{"formula": "a Ga dangling bond (backed by two As and one O) near the interface of Al2O3 on cation-terminated In0.5Ga0.5As(001)", "case": "0.5 Å into the In0.5Ga0.5As from interface 1, the upper cation-terminated (001) face of In0.5Ga0.5As against Al2O3, total charge 0, reaction: among the atoms of Ga• + HCl, a step that breaks As-In, In-O, O-Al and Cl-H and forms In-O, In-Cl, Ga-H and Al-O", "xc": "r2SCAN+rVV10", "remark": "one path at one site in one model; a more direct path may be much lower; an end point may not be fully relaxed; not checked against measurements", "reverse barrier [eV]": 0.51}
{"formula": "interfacial Ge dangling bond (Si₂Ge back-bonds) at SiO2 on unstrained Si0.75Ge0.25(001)", "case": "1.4 Å into the Si0.75Ge0.25 from interface 1, total charge +1, reaction: Ge-H + H on an anion → bare Ge + H2", "xc": "HISS", "remark": "one path at one site in one model; the same calculation in HSE06 missed its lab check", "reverse barrier [eV]": 0.37}
{"formula": "amorphous SiO2 with 4.1 OH per nm²", "case": "reaction O-H* + O-GaCl2* → (O)2GaCl* + HCl (later ligand exchange; following O-H* + GaCl3 → O-GaCl2* + HCl; the grafted Ga is bonded to one O and one OH of the surface), 1.45 nm² cell", "xc": "r2SCAN+rVV10", "remark": "this method missed its lab check on barriers; one patch of a glass that a learned potential made; other bonds change too", "reverse barrier (from the adsorbed products) [eV]": 0.36, "overall barrier (largest rise from any state to a later one, desorption included) [eV]": 1.92}
{"formula": "O vacancy near the SiO2/4H-SiC interface on the polar basal-plane faces", "case": "5.2 Å into the amorphous SiO2 from interface 1, the Si face, (0001), of 4H-SiC against SiO2, total charge +1, reaction: Si-H-Si → Si-Si + H on a nearby anion", "xc": "HISS", "remark": "one path at one site in one model; the products have a lower arrangement; not checked against measurements", "reverse barrier [eV]": 1.55, "reaction energy (final less initial state) [eV]": 1.13}
{"formula": "ordinary bond between two Si atoms near the boundary between SiO2 and Si0.5Ge0.5(001) epitaxially strained to Si", "case": "1.6 Å into the Si0.5Ge0.5 from interface 1, total charge 0, reaction: Si-Si + NH3 → Si-NH2 + H-Si", "xc": "RPBE", "remark": "one path at one site in one model; an end point may not be fully relaxed; not checked against measurements", "reverse barrier [eV]": 1.53}
{"formula": "bare (111) surface of cubic bixbyite In2O3", "case": "etch step *OH + *OH → *O + H2O(g) (H2O forming from OH and a neighbouring OH; once the site has reacted with 2 HCl), 1.78 nm² cell", "xc": "rev-vdW-DF2//r2SCAN+rVV10", "remark": "not checked against measurements; the initial surface may have a lower form; the product is barely a minimum", "reverse barrier (from the adsorbed products) [eV]": 0.02}
{"formula": "near-interface Si dangling bond with three O back-bonds at SiO2/Si(001)", "case": "3.1 Å into the amorphous SiO2 from interface 1, total charge 0, reaction: Si• + NH3 → Si-NH2 + H", "xc": "r²SCAN", "remark": "one path at one site in one model; the bonds that change differ from those named; the products have a lower arrangement; not checked against measurements", "reverse barrier [eV]": 0.21}
{"formula": "dangling bond of Ge3≡Ge• type near the Ge(001)/GeO2 interface", "case": "1.5 Å into the Ge from interface 2, total charge 0, reaction: Ge• + NH3 → Ge-NH2 + H", "xc": "r²SCAN", "remark": "one path at one site in one model; the bonds that change differ from those named; the released atom ends up bonded, not free; an end point may not be fully relaxed; may include a change elsewhere in the stack; not checked against measurements", "reverse barrier [eV]": 1.06}
{"formula": "Si(001)-(2×1) with no spectator adsorbates around the reaction site", "case": "reaction AsH* → As* + H* (decomposition of an adsorbed fragment; the group's H moves to a surface Si atom that is two bonds from its site) bridging the two atoms of one dimer (Si and Si), 2.36 nm² cell", "xc": "HSE06-D3(BJ)//r2SCAN+rVV10", "remark": "r2SCAN+rVV10 missed its lab check on barriers; a spin crossing wasn't calculated; its electronic state is in doubt; the path was followed in a higher electronic state", "reverse barrier [eV]": 0.96}
{"formula": "hydroxylated ZnO(10-10) (wurtzite) with 3.0 terminal OH, 3.0 bridging OH and 3.0 H2O per square nanometre", "case": "reaction O-H* + SiH3(NiPr2) → O-SiH3* + HNiPr2 (first ligand exchange), 1.34 nm² cell", "xc": "r2SCAN+rVV10", "remark": "this method missed its lab check on barriers; a higher saddle may lie on the way; a lower path may exist; the saddle covers only a later part of the step; the saddle covers only part of the step; the saddle may be that of another motion", "reverse barrier (from an intermediate) [eV]": 0.52}
{"formula": "Si dangling bond back-bonded to two Si and one O near the HfO2/Si(001) interface", "case": "0.6 Å into the Si from interface 2, the lower (001) face of Si against HfO2, total charge 0, reaction: among the atoms of Si-F + H2O, a step that breaks Si-F, Hf-O, O-Hf, Hf-O and O-H and forms Si-O, O-Hf, O-H, Hf-F and Hf-O", "xc": "HSE", "remark": "one path at one site in one model; a more direct path may be much lower; an end point may not be fully relaxed; more than one step, with one saddle converged; the path dips below its end; the products have a lower arrangement; not checked against measurements", "reverse barrier [eV]": 0.49}
{"formula": "Rh(111) with 1.0×10¹⁴ F/cm² on its terrace", "case": "etch step *RhF3 + *F → RhF4(g) (the Rh is an adatom, and takes F from the terrace), 0.99 nm² cell", "xc": "rev-vdW-DF2//r2SCAN+rVV10", "remark": "not checked against measurements; a higher saddle may lie on the way; its electronic state is in doubt; r2SCAN+rVV10's magnetism here may be an artefact", "reverse barrier (from the adsorbed products) [eV]": 0.45}